Simulation summary

Task: estimate the ωB97M-V/SMD//B3LYP-D4 result for the first transition state (TS1) along the pathway by which HBr breaks the Ti–O bond of Ti(OH)$_{3}$-OTi(OH)$_{3}$ (a cluster representing TiO$_{2}$) in water (3 further explicit waters, etchant at 1 mol/L, its parts already together, a path on which the metal first binds the new group; at this point: Ti-Br forms).
Answer: Ti-O WBO (bond to leaving group) 0.70, partial charge on the central Ti from IAO population analysis 1.52 e, IAO charge on the leaving O -0.78 e and WBI of the forming Ti–Br bond 0.15

Q: What does ωB97M-V/SMD//B3LYP-D4 give for the fifth transition state in the aqueous cleavage of the Ti-O bond of TiF3-OSi(OH)3 (a cluster model of a silicate of Ti) by H2O2 (keeping its O-O bond) (3 further explicit waters, etchant at 1 mol/L, a path on which the metal first binds the new group; at this point: Ti-O breaks)?
A: The Ti-O WBO (bond to leaving group) is 0.08, the partial charge on the central Ti from IAO population analysis is 1.53 e and the IAO charge on the leaving O is -0.88 e.